Simulation summary

(311) L12 Ir$_{3}$V surface, film thickness 5.7 Å by LDA (remark: doubtful: it includes the strain energy of another functional's geometry) -> surface formation energy 4.1 J m⁻²
Ti3B3N (Cmcm), (001) surface, 6.0 Å film by PBEsol -> surface formation energy 3.6 J m⁻²
(100) tetragonal AgAu$_{4}$Pd$_{4}$ surface (#139), film thickness 16.9 Å by rev-vdW-DF2 (remark: doubtful: it includes the strain energy of another functional's geometry) -> surface formation energy 1.7 J m⁻²
(110) monoclinic NaPSe$_{3}$ surface (#12), film thickness 12.0 Å by HSE06 -> surface formation energy 0.1 J m⁻²
Ga5As2Sb3 (I-4m2), (100) surface, 6.3 Å film by r2SCAN -> surface formation energy 0.6 J m⁻²
(110) tetragonal Al$_{2}$AuTi$_{3}$ surface (#123), film thickness 8.0 Å by MACE-MPA-0 (machine-learned potential) -> surface formation energy 1.6 J m⁻²
(110) tetragonal InAgZr$_{2}$ surface (#123), film thickness 6.6 Å by PBEsol -> surface formation energy 1.5 J m⁻²
InGaP2 (Pmc21), (110) surface, 10.3 Å film by HSE06 -> surface formation energy 0.6 J m⁻²
(010) monoclinic AlGa$_{3}$BAs$_{5}$ surface (#8), film thickness 5.8 Å by WC (remark: doubtful: it includes the strain energy of another functional's geometry) -> surface formation energy 0.7 J m⁻²
(11$\bar{2}$0) rhombohedral PtCoGe$_{4}$ surface (#166), film thickness 4.1 Å by r2SCAN -> surface formation energy 1.0 J m⁻²
Sr2CuGaO3S (P4/nmm), (100) surface, 9.6 Å film by PBEsol -> surface formation energy 1.0 J m⁻²
(100) orthorhombic Na$_{3}$BrI$_{2}$ surface (#71), film thickness 11.0 Å by rVV10 (remark: doubtful: it includes the strain energy of another functional's geometry) -> surface formation energy 0.3 J m⁻²
CaRu2As2 (I4/mmm), (100) surface, 4.2 Å film by PBEsol -> surface formation energy 1.6 J m⁻²
(101) tetragonal TlKCl$_{4}$ surface (#88), film thickness 12.6 Å by PBEsol -> surface formation energy 0.1 J m⁻²
(001) tetragonal PdTeI surface (#131), film thickness 5.6 Å by r²SCAN+SOC (remark: doubtful: it includes the strain energy of another functional's geometry) -> surface formation energy 0.2 J m⁻²
(001) orthorhombic Ga$_{2}$NiCa surface (#63), film thickness 13.8 Å by MACE-MPA-0 (machine-learned potential) -> surface formation energy 1.1 J m⁻²
(001) monoclinic InCuSrSe$_{3}$ surface (#11), film thickness 17.0 Å by r2SCAN -> surface formation energy 0.4 J m⁻²
(10$\bar{1}$1) trigonal Co$_{2}$CdF$_{6}$ surface (#162), film thickness 13.2 Å by r²SCAN+rVV10 (remark: doubtful: it includes the strain energy of another functional's geometry) -> surface formation energy 0.7 J m⁻²
(100) tetragonal VNb$_{2}$HfC$_{4}$ surface (#139), film thickness 8.9 Å by HSE06 (remark: doubtful: it includes the strain energy of another functional's geometry) -> surface formation energy 1.4 J m⁻²
(11$\bar{2}$0) hexagonal Sc$_{2}$GeN surface (#194), film thickness 8.0 Å by r²SCAN+rVV10 -> surface formation energy 1.8 J m⁻²
(010) orthorhombic NiScP surface (#62), film thickness 7.4 Å by vdW-DF3-opt2 (remark: doubtful: it includes the strain energy of another functional's geometry) -> surface formation energy 2.2 J m⁻²
half-Heusler MgPdSb (F-43m), (110) surface, 15.5 Å film by r²SCAN+SOC (remark: doubtful: it includes the strain energy of another functional's geometry) -> surface formation energy 0.9 J m⁻²
(010) orthorhombic Cu$_{5}$Ag surface (#38), film thickness 7.9 Å by EAM (force field) -> surface formation energy 1.3 J m⁻²
(110) monoclinic CdPb$_{2}$SeTe$_{2}$ surface (#12), film thickness 8.3 Å by PBEsol -> surface formation energy 0.3 J m⁻²
K2IrBr6 (C2/m), (001) surface, 17.8 Å film by r2SCAN -> surface formation energy 0.1 J m⁻²
Cs2NaCrF6 (Fm-3m), (110) surface, 12.2 Å film by r²SCAN+rVV10 -> surface formation energy 0.6 J m⁻²
(100) tetragonal CrLi$_{2}$NaO$_{4}$ surface (#121), film thickness 12.5 Å by r2SCAN -> surface formation energy 0.8 J m⁻²
(101) tetragonal NbLaO$_{4}$ surface (#88), film thickness 4.9 Å by HSE06 -> surface formation energy 0.8 J m⁻²
(010) orthorhombic Ag$_{2}$GeSSe$_{2}$ surface (#36), film thickness 3.6 Å by HSE06 -> surface formation energy 0.2 J m⁻²
(110) tetragonal CuZr$_{4}$Sc surface (#123), film thickness 8.9 Å by r2SCAN -> surface formation energy 1.5 J m⁻²
RuAl12 (Im-3), (001) surface, 7.5 Å film by r2SCAN -> surface formation energy 1.2 J m⁻²
(10$\bar{1}$0) hexagonal Hf$_{6}$GeAs$_{2}$ surface (#189), film thickness 18.7 Å by PBEsol -> surface formation energy 1.8 J m⁻²